Calculated properties

compound & case & functional & shortest W–Cu interatomic distance [angstrom] & Bader-analysis charge state of the tungsten solute (negative = electrons gained) [e] & extra boundary-normal displacement of the grains compared with the clean boundary (positive = expansion) [angstrom] \\
\hline
tungsten at the Σ5 [001](210) symmetrical tilt grain boundary in fcc copper & solute in place of Cu, solute density per area 1.17 nm⁻² & r2SCAN & 2.62 & 0.62 & 0.05 \\